Simulation summary

- Rb₂Pt₂In (space group Immm): r2SCAN+rVV10 magnetic moment per atom 0.00 μB/atom
- Ni₂₅Bi₁₅S₁₆ (space group Pm): r2SCAN+rVV10 magnetic moment per atom 0.00 μB/atom
- CsTa₆₈S₈ (space group Cmmm): r²SCAN magnetic moment per atom 0.00 μB/atom
- KV₂O₅ (space group C2/m): r²SCAN magnetic moment per atom 0.00 μB/atom
- Ag3Al5S9 (space group P1): r²SCAN magnetic moment per atom 0.00 μB/atom
- UAl3 (space group I4/mmm): r²SCAN magnetic moment per atom 0.00 μB/atom
- ReSiB (space group I4mm): r²SCAN magnetic moment per atom 0.00 μB/atom
- Ca₂BiI (space group P6̄m2): r2SCAN+rVV10 magnetic moment per atom 0.00 μB/atom